Calculated properties

Calculations on the reaction O-SiH3* + MeOH → O-SiH2(OMe)* + H2 (co-reactant's ligand exchange; following O-H* + SiH3(NiPr2) → O-SiH3* + HNiPr2; the grafted Si is bonded to one O of the surface) on hydroxylated α-cristobalite SiO2(101) (single silanols, 4.9 OH/nm²) (simulation cell of area 1.63 nm²) with transition-state theory on HSE06-D3(BJ)//r2SCAN+rVV10 with a CCSD(T) cluster correction (remark: r2SCAN+rVV10 missed its lab check on barriers; a higher saddle may lie on the way) yield a log10 of the rate constant (s⁻¹) for reaction from the adsorbed state at 300 °C of -3.3 and a log10 of the rate constant (s⁻¹) for reaction from the adsorbed state at 400 °C of -1.3.